Calculated properties

compound	case	method	remark	total IAO charge on the outer water molecules [e]
[Ge(C3H2O4)2(OH)2]2− in water	octahedral, singlet, ligand bound by 4 carboxyl O; ligand, in any protonation state: malonate	ωB97M-V/SMD//B3LYP-D4 with 12 explicit outer waters	-	-0.53
[Y(C3H2O4)(OH)(H2O)4] dissolved in water	pentagonal bipyramidal, singlet, ligand bound by 2 carboxyl O; ligand, in any protonation state: malonate	ωB97M-V/SMD//B3LYP-D4 with 12 explicit outer waters	-	0.13
aqueous [ReO3(C3H3O4)(H2O)2]	octahedral, singlet, ligand bound by 1 carboxyl O, protonated at carboxyl O; ligand, in any protonation state: malonate	ωB97M-V/SMD//B3LYP-D4 with 12 explicit outer waters	a species may have a lower form	0.13
aqueous-phase [VO(NO3)(H2O)4]+	octahedral, doublet, ligand bound by 1 O; ligand, in any protonation state: nitrate	ωB97M-V/SMD//B3LYP-D4 with 12 explicit outer waters	-	0.50
[Sb(C2H4NO2)2(OH)(H2O)] dissolved in water	pentagonal pyramidal, singlet, ligand bound by 2 amine N and 2 carboxyl O; ligand, in any protonation state: glycinate	ωB97M-V/SMD//B3LYP-D4 with 12 explicit outer waters	-	-0.17
aqueous-phase [FeI2(H2O)4]+	octahedral, sextet	ωB97M-V/SMD//B3LYP-D4 with 12 explicit outer waters	-	0.49
[Pt(NO3)(OH)3(H2O)2] dissolved in water	octahedral, singlet, ligand bound by 1 O; ligand, in any protonation state: nitrate	ωB97M-V/SMD//B3LYP-D4 with 12 explicit outer waters	-	0.02
aqueous [Mn(H3SiO4)(H2O)5]²⁺	octahedral, quintet, ligand bound by 1 O, protonated at O ×3; ligand, in any protonation state: silicate	ωB97M-V/SMD//B3LYP-D4 with 12 explicit outer waters	-	0.79